Formula & Case & Functional & Remark & Vertical (Franck–Condon) transition level from charge state 0 to -1, above E$_V$ of Si [eV] & Relaxation energy after the vertical transition from charge 0 to -1 [eV] & Vertical (Franck–Condon) transition level from charge state -1 to 0, above E$_V$ of Si [eV] & Relaxation energy after the vertical transition from charge -1 to 0 [eV] & Configuration coordinate displacement ΔQ for the 0/-1 transition [amu^½ Å] \\
\hline
N on O's site near the interface of SiO2 on Si(001) & within a-SiO$_2$, 0.5 Å beyond interface 2, first shell of 2 Si & hybrid DFT (HSE06) & one site in one model; this method missed its lab check & 0.24 & 0.13 & 0.04 & 0.07 & 1.1 \\